r2SCAN+U shifted to the HSE06 gap run on brackebuschite (Pb₂MnV₂O₈(OH)) finished: refractive index at long wavelengths = 2.18, electronic permittivity = 4.73, refractive index at 589 nm = 2.25, birefringence at long wavelengths = 0.138, birefringence at 589 nm = 0.152, onset of direct absorption at 1 per μm = 3.29 eV
r2SCAN meta-GGA run on YFe4P2 (space group P42/mnm) finished: field gradient Vzz (Y) = 2.49 ×10²¹ V/m², field gradient's asymmetry (Y) = 0.07, field gradient Vzz (Fe) = -1.22 ×10²¹ V/m², field gradient's asymmetry (Fe) = 0.92, field gradient Vzz (P) = 1.53 ×10²¹ V/m², field gradient's asymmetry (P) = 0.94
r2SCAN+rVV10 run on As2S3 (space group R-3m) finished: elastic constant (C11) = 134 GPa, elastic constant (C12) = 36.1 GPa, elastic constant (C13) = 16.5 GPa, elastic constant (C33) = 41.0 GPa, elastic constant (C44) = 16.0 GPa, elastic constant (C14) = -6.6 GPa
r2SCAN+rVV10 run on Cs₄P₂Se₉ (space group #15) finished: nearest neighbours (P–Se) = 2.16 Å, nearest neighbours (Se–Se) = 2.35 Å, nearest neighbours (Cs–Se) = 3.64 Å
HSE06 hybrid DFT run on silver tin telluride AgSnTe₃ (space group #12) finished: calculated band gap = 0.0 eV
r2SCAN+rVV10 run on C₁₀H₁₀Cl₆N₂O₂U (space group #2) finished: mean Bader basin volume (N) = 12.2 Å³, mean Bader basin volume (H) = 5.2 Å³, mean Bader basin volume (U) = 16.1 Å³, mean Bader basin volume (C) = 10.2 Å³, mean Bader basin volume (O) = 17.6 Å³, mean Bader basin volume (Cl) = 31.7 Å³
r2SCAN meta-GGA run on Ca-Au-Zn compound CaAu₂Zn₆ (space group #123) finished: width of hyperbolic range = 0.00 eV, mean interband ε2 from 800 to 2500 nm = 47
r2SCAN+rVV10 run on potassium lithium thallium iodide K₂LiTl₃I₆ (space group #12) finished: quadrupole coupling size (Li) = 0.040 MHz, highest NQR line (Li) = 0.020 MHz
r2SCAN meta-GGA run on Nb-V-Fe compound Nb₂VFe (space group #123) finished: quadrupole coupling size (V) = 2.45 MHz, highest NQR line (V) = 0.524 MHz, field gradient Vzz (Fe) = 2.86 ×10²¹ V/m², field gradient's asymmetry (Fe) = 0.00
r2SCAN+rVV10 run on C₁₆H₃₉NaO₆Si₃ (space group #146) finished: elastic constant (C11) = 14.0 GPa, elastic constant (C12) = 5.4 GPa, elastic constant (C13) = 3.9 GPa, elastic constant (C33) = 20.5 GPa, elastic constant (C44) = 4.5 GPa, elastic constant (C14) = -1.7 GPa
r2SCAN+rVV10 run on thallium strontium plutonium chloride Tl₂SrPuCl₈ (space group #10) finished: mean electron mass = 15.00 electron masses
r2SCAN+rVV10 run on C₂₈H₂₂CuF₁₂N₈OP₂ (space group #5) finished: nearest neighbours (O–H) = 0.97 Å, nearest neighbours (C–H) = 1.08 Å, nearest neighbours (N–N) = 1.31 Å, nearest neighbours (C–N) = 1.33 Å, nearest neighbours (P–F) = 1.61 Å, nearest neighbours (Cu–N) = 1.97 Å